## AgIn2AsSe2 (I-4m2)
r2SCAN+rVV10 results
ρ: 5.68 g/cm^3
ΔE vs. competing phases: 15 meV atom⁻¹
energy of cohesion: 3.26 eV atom⁻¹

## Be31PdO32 (P1)
r2SCAN results
cell volume per atom: 7.3 Å³/atom

## Sm2As4O9 (P-1)
HSE06 results
remark: 4f levels left out
computed bandgap energy: 4.45 eV

## Ni8Co3Sn(PO4)8 (P1)
r2SCAN+U results
remark: the magnetic order is undecided
net magnetic moment μ: 0.10 Bohr magnetons per atom

## BaCu2SnS4 (P3121)
HSE06 with spin-orbit coupling where it matters, averaged at 300 K, over all directions results
avg. mh* at the HSE06 level: 1.02 mₑ

## CdFe2O(PO4)2 (Pnma), neutral oxygen monovacancy (V_O), O-rich chemical potentials
r2SCAN+U results
formation energy: 2.97 eV

## Pt5Ge2 (C2/c), (100)-oriented surface
RPBE results
H adsorption energy (RPBE): -0.13 eV
S adsorption energy (RPBE): -0.457 eV
hydrogen adsorption energy minus sulfur adsorption energy calculated with the RPBE functional: 0.33 eV

## YZr2Ga (Cmcm)
r2SCAN results
formation enthalpy: -0.36 eV atom⁻¹

## Ca2H3Br (P-3m1)
r2SCAN results
computed bandgap energy: 2.10 eV

## nickeline (nickel arsenide) (P63/mmc)
PBEsol results
formation enthalpy: -0.33 eV atom⁻¹
observed: formation enthalpy -72 kJ/mol (hexagonal, 298 K)

## Hf3In4 (P4/mbm)
r2SCAN results
bulk modulus: 87 GPa

## Rb2PbO3 (Cmc21), (110)-oriented surface
r2SCAN+rVV10 results
E_surf: 0.47 J m-2

## Hf2Se (P63/mmc), (0001) surface, slab: large
r2SCAN results
ΔE_S* (r2SCAN): -3.01 eV

## ScZr3Sb2 (P4mm), (001) surface
r2SCAN results
E_surf: 1.17 J m-2

## Zn2BeTe3 (Cc), (010)-oriented surface, against: water
r2SCAN+rVV10 results
ionization potential (semilocal DFT): 5.39 eV
semilocal EA: 3.04 eV

## Cs6K3AlSb4 (P63/mmc), (10-12)-oriented surface
r2SCAN+rVV10 results
E_surf: 0.29 J m-2